Computed values

According to PBE+D3(BJ), a sheet of HfZrNbTe6 (space group Cm) (1 layer) has a ΔEf of -0.5 eV per atom.

Experimentally, bulk TlI (Cmcm) has a band gap of 2.79 eV. At the HSE06@PBE level, a 2D sheet of thallium iodide (space group Cmcm) (1 layer) shows a computed band-gap energy of 3.4 eV.